Calculated properties

Compound, Symmetry, Theory, Result
tetragonal Al3NiAc4O12, I4/mmm, r2SCAN+U, hole mass (in the ab plane) 5.3 m_e; hole mass (along c) 1.2 m_e
orthorhombic Ni5HoSi3, Pnma, DFT-r2SCAN, plasma frequency 2.74 eV; rms Fermi velocity 2.94 ×10⁵ m/s; resistivity times mean free path 20.6 ×10⁻¹⁶ Ω m²; lowest plasma frequency 1.94 eV; highest plasma frequency 3.72 eV; resistivity times mean free path along best axis 11.7 ×10⁻¹⁶ Ω m²